First-principles data

PBE predicts that a two-dimensional crystal of thallium(I) bromide (+0.8% equibiaxial in-plane strain) has a lowest optical phonon at the zone centre (negative if imaginary) of 23.14 cm⁻¹.